Calculated properties

## reaction Hf(N(CH3)2)3(NH2)* → Hf(N(CH3)2)3* + NH2* on Hf/N-terminated HfN(100)
r2SCAN+rVV10//rev-vdW-DF2 results
remark: the same calculation in rev-vdW-DF2 missed its lab check
activation barrier from the adsorbed reactant: 1.23 eV

## NiAl bicrystal (CsCl structure type) with Al atoms replaced by S at its Σ9 (221)[1-10] symmetric tilt boundary, solute coverage of 1.35 nm⁻²
r²SCAN results
remark: a lower structure may exist
shortest S-Ni distance: 2.24 Å
shortest S-Al distance: 2.43 Å
Bader charge of the S solute: -1.06 e
expansion normal to the boundary, relative to the clean one: -0.05 Å

## 2H-WS2 [P63/mmc], Si on S's site
r2SCAN+rVV10 with HSE06 band edges results
transition level above valence band (-1/-2): 1.24 eV
transition level below conduction band (-1/-2): 0.34 eV

## Lu-substituted wurtzite GaN (16.7% cation-site substitution), (0001) thin film, in-plane biaxial strain +2%, one Ga40Lu8N48 quasirandom supercell, homogeneous ferroelectric switching along the path through the planar h-BN-like configuration
r2SCAN+rVV10 results
remark: this method missed its lab check; real films switch at far lower fields
intrinsic coercive field from the path's steepest slope (forward): 29.9 MV/cm
intrinsic coercive field from the path's steepest slope (backward): 30.1 MV/cm

## Σ33 (225)[1-10] symmetric tilt grain boundary in fcc Rh
r2SCAN + Landauer transport results
remark: this method missed its lab check; a lower structure may exist
specific resistance: 0.390 fΩ m²
mean electron reflection probability: 47.8 %
Landauer conductance per area: 1.225 ×10¹⁵ S/m²

## gas-phase reaction Mn(iPr-fmd)2 → Mn(iPr-fmd) + iPr-fmd, iPr-fmd: N,N'-diisopropylformamidinato
ωB97M-V//PBE0-D3(BJ) results
remark: not checked against measurements
bond dissociation enthalpy at 298 K: 403.1 kJ/mol
Gibbs energy of reaction at 298 K and 1 bar: 342 kJ/mol
Gibbs energy of reaction at 500 K and 1 bar: 297 kJ/mol
Gibbs energy of reaction at 700 K and 1 bar: 252 kJ/mol

## Cu (copper) [Fm-3m, #225], constant hydrostatic P = −2 GPa, tension ∥ [100], other σ_ij relaxed, σ and ε referenced to the state under P alone
r²SCAN results
remark: past the first instability in r2SCAN
volume change (at 37.5% tensile strain): 20.9 %
volume change (at 40% tensile strain): 22.8 %
volume change (at 42.5% tensile strain): 24.6 %

## amorphous SiOCN containing 11 atomic percent hydrogen (modeled as Si40O40N18C10H14), reaction Si-N + H2O → Si-OH + H-N of one molecule with one Si-N bond, one typical 1.72 Å Si–N bond, bonded neighbours: 2 O and 2 N for the target Si, 3 Si for the outgoing N, whose back-bonds lie at 122° and 127° to the bond
r2SCAN+rVV10 results
remark: the glass is a bond-switching model
zero-point correction to the energy of the molecule beside the bond before it reacts (relative to the free gas and the empty glass): 0.10 eV

## the gas-phase reaction Pd(hfac)2 + H2O → Pd(OH)(hfac) + Hhfac, hfac: hexafluoroacetylacetonato
r2SCAN-D4//PBE0-D3(BJ) results
remark: not checked against measurements
reaction enthalpy at 298 K: 192.9 kJ/mol

## amorphous Si3N4, surface groups: 4.3 NH2/nm² + 4.3 NH/nm², reaction [C2H3O2]* + Mo(C6H6)2 → [C2H3O2]Mo(C6H6)* + C6H6 at a full inhibitor layer of acetic acid (bound by AcOH + NH2* → C2H3O2* + NH3; 4.3 per nm²), less one molecule per cell,, A = 1.16 nm² per cell
optB88-vdW//r2SCAN+rVV10 results
remark: not checked against measurements; a structure isn't fully relaxed; its edge-sharing tetrahedra may be unusually reactive; one patch of a glass that a learned potential made; the separated products may be too high; the slab has a lower form
reaction energy (from the separated reactants to the separated products): -0.33 eV

## H3O⁺-assisted hydrolytic B–F bond scission in aqueous [BF3–F]⁻, direct mechanism with no adduct intermediate, 3 additional explicit waters, etchant concentration 1 mol/L
ωB97M-V/C-PCM//B3LYP-D4 results
remark: this method missed its lab check; the change with temperature is unreliable
log10 of the Eyring rate per bond in s⁻¹ (80 °C, 1 mol/L of etchant): -4.2
log10 of the Eyring rate per bond in s⁻¹ (160 °C, 1 mol/L of etchant): -2.3

## B1 magnesium oxide, C_O, charge +2, spin 1, about C2v symmetry, nucleus: Mg with 5 O at 1.90 to 2.16 Å and 1 C at 2.10 Å, 2.1 Å from the atom with the most spin, mean of 2 alike
HSE results
remark: this charge is never the stable one; the isotropic part lacks core polarization
principal ²⁵Mg hyperfine value (smallest in size): -0.63 MHz
principal ²⁵Mg hyperfine value (middle in size): 1.69 MHz
principal ²⁵Mg hyperfine value (largest in size): 1.94 MHz

## gas-phase dissociation Al(iBu)2 → Al(iBu) + iBu
r2SCAN-D4//ωB97X-D3(BJ) results
remark: not checked against measurements
bond dissociation energy at 0 K: 1.89 eV

## amorphous phase of Hf2Si2O5N2, reaction Hf-O + H2O → Hf-OH + H-O of one molecule with one Hf-O bond, typical-bond average, N = 3
rev-vdW-DF2 on r2SCAN+rVV10 geometries results
remark: the same calculation in r2SCAN+rVV10 missed its lab check on reaction energies; a learned potential made the glass; the search is unsure in glasses with a metal; many such bonds gave no path; at some sites the attacked bond doesn't fully break
reaction energy (from the free gas and the empty glass, negative if favourable): 0.56 eV

## two-atom system of uncharged As and Rb in free space, lowest potential curve found, separated-atom asymptote set to zero
scalar-relativistic Hartree-Fock results
remark: not checked against measurements
interaction energy (0.3 Å apart): 7886.0 eV
interaction energy (0.35 Å apart): 5314.9 eV
interaction energy (0.4 Å apart): 3715.1 eV
interaction energy (0.45 Å apart): 2646.6 eV
interaction energy (0.5 Å apart): 1950.0 eV
interaction energy (0.6 Å apart): 1099.2 eV

## electron-induced loss of a singly charged chlorine cation from gas-phase MnCl(CO) leaving neutral Mn(CO) and 2 free electrons
B2GP-PLYP-D3(BJ)//ωB97X-D3(BJ) results
remark: not checked against measurements; spin-contaminated; a ligand is only loosely held, with no true bond
thermochemical threshold energy at 0 K: 16.59 eV

## bixbyite indium(III) oxide [Ia-3, #206], Fe_i, defect charge +2, spin magnetic moment 4 μ_B
GGA-PBEsol results
remark: rough, as an atom is too loosely held to be harmonic
on-site force constant of Fe (softest direction): 12.1 eV/Å²
on-site force constant of Fe (intermediate direction): 14.5 eV/Å²
on-site force constant of Fe (stiffest direction): 14.5 eV/Å²

## bare RuAl(110), surface Ru atom (bonded to H, 6 Al and 4 Ru, and to Si of the adsorbate; 0.1 Å above the adsorbate-free surface's top heavy atom; one of 2 alike) beside reacted SiH3Cl (split into SiH (on Ru), 2 × H (on Ru) and Cl (on Al and Ru)), coverage 1.00 per nm²
RPBE ΔSCF on r2SCAN+rVV10 geometries results
remark: its lab check passed, but had no case like this; its calibration, in a metal, may not carry over; other products may be lower
core-level Ru 3d5/2 binding energy (from the Fermi level, calibrated to one measured line): 279.07 eV

## W_Ta defect 4.0 Å beneath the Al-terminated (110) surface of Al3Ta
r2SCAN+rVV10 on rescaled rev-vdW-DF2 geometries results
remark: the same calculation in rev-vdW-DF2 missed its lab check on pure metals
substitution energy (W taken from solid W, Ta returned to solid Ta): 0.64 eV

## clean Ru(0001), pentakis(dimethylamido)tantalum adsorbed on a full inhibitor layer of acetylacetone (enol) (bound by Hacac → C5H7O2* + ½ H2; 2.5 per nm²), A = 1.57 nm² per cell
r2SCAN+rVV10 results
remark: not checked against measurements
molecular adsorption energy (negative if bound): -1.07 eV

## 4H-SiC [P63mc], vacancy of C next to a vacancy of Si, on the hexagonal site of C and the quasi-cubic site of Si, net spin 0 μB at charge -2 and 1 μB at charge -3
HISS results
remark: such values missed their lab check
emission width at 0 K (hole capture at charge -3): 0.39 eV

## Si(100)-(2×1), with one H on each dimer atom, band of the N-C stretch of CH2 bonded to C and N (mixed with the rock of CH3 bonded to C; C-C stretch of CH3 bonded to C; the lower in wavenumber of 2 such; one mode per cell) at the reacting site after the step Si-H* + Hf(NEtMe)4 → Si-Hf(NEtMe)3* + HNEtMe, 1.2 nm² cell
GGA-PBEsol results
remark: the product may have lower forms
harmonic wavenumber: 862 cm-1

## polar o-phase (Pca21) HfO2 (001) film with 6 layers of metal ions and vacuum on both sides, polar axis c, with 2 × (O added as a peroxide) on each face per 26 Å² cell, faces named by its polarization as cut
HSE06 on r2SCAN+rVV10 geometries results
remark: not checked against measurements
energy of the crystal that it was cut from relative to the bulk monoclinic (P21/c) phase: 72.4 meV per cation

## H at an interstitial site in amorphous In-Ga-Zn oxide (In:Ga:Zn = 1:2:1 at. ratio), sample #6, 171 atoms
r²SCAN results
remark: a learned potential made the glass; not checked against measurements
mean energy over all O sites, relative to the most stable form found (charge +1): 0.87 eV
standard deviation of the energy over all O sites (charge +1): 0.40 eV

## gas-phase dissociative electron attachment e⁻ + ScHEt2 → ScEt2⁻ + H
B2GP-PLYP-D3(BJ)//ωB97X-D3(BJ) results
remark: not checked against measurements
thermochemical threshold energy at 0 K: 2.41 eV

## an isolated pair of neutral Be and Sb atoms, lowest electronic state found, relative to the separate atoms
scalar-relativistic LDA results
remark: not checked against measurements
interaction energy (0.4 Å apart): 828.4 eV
interaction energy (0.45 Å apart): 615.1 eV
interaction energy (0.5 Å apart): 467.9 eV
interaction energy (0.6 Å apart): 276.7 eV
interaction energy (0.7 Å apart): 165.7 eV
interaction energy (0.8 Å apart): 101.8 eV

## the gas-phase ion-pair formation e⁻ + SiCl3(OMe) → SiCl3⁻ + OCH3⁺ (rearranged) + e⁻
CCSD(T)//ωB97X-D3(BJ) results
remark: not checked against measurements
thermochemical threshold energy at 0 K: 9.35 eV

## adsorbed nickel cluster of 5 atoms on clean GaN(10-10), no chemical reaction with the support
rev-vdW-DF2 results
remark: the same calculation in r2SCAN+rVV10 missed its lab check
energy of the heaped or upright form less the flat-lying form: 0.17 eV

## YPb3 [Pm-3m], r2SCAN structure
LAK + Boltzmann transport with a constant mean free path results
remark: the same calculation in r2SCAN missed its lab check
apparent carrier density from the size of the mean Hall coefficient at 295 K: 3.83 ×10²² cm⁻³
Hall mobility at 295 K per nm of mean free path: 1.62 cm²/(V s)

## the gas-phase dissociative electron attachment e⁻ + SiMe3(vinyl) → SiMe2(vinyl)⁻ + CH3
r2SCAN-D4//ωB97X-D3(BJ) results
remark: not checked against measurements
thermochemical threshold energy at 0 K: 2.65 eV

## polar Pca2₁ phase of Hf0.5Zr0.5O2 with 6.25 cat.% Y and compensating vacancies on 1.56% of O sites, Hf15Zr15Y2O63 SQS (one configuration), (001) film, in-plane strain +1% biaxial, single domain, long axis labelled 1, polarization axis labelled 3 with its sense taken from the fluorite parent
LDA results
remark: not checked against measurements
piezoelectric constant e33: -1.75 C/m²
piezoelectric constant e31: -1.31 C/m²
piezoelectric constant e32: -1.48 C/m²
piezoelectric constant e15: -0.22 C/m²
piezoelectric constant e24: 0.64 C/m²

## alpha-quartz silica [P3221, #154], H_i-F_i, charge state 0
r²SCAN results
remark: such values missed their lab check
initial-state O 1s binding-energy shift from the perfect crystal (one atom 1.3 Å from the defect's centre): -0.06 eV
initial-state O 1s binding-energy shift from the perfect crystal (one atom 1.7 Å from the defect's centre): -0.09 eV
initial-state O 1s binding-energy shift from the perfect crystal (one atom 1.8 Å from the defect's centre): 0.45 eV
initial-state O 1s binding-energy shift from the perfect crystal (one atom 1.9 Å from the defect's centre): -0.22 eV
initial-state O 1s binding-energy shift from the perfect crystal (one atom 3.3 Å from the defect's centre): -0.11 eV
initial-state O 1s binding-energy shift from the perfect crystal (one atom 3.4 Å from the defect's centre): 0.17 eV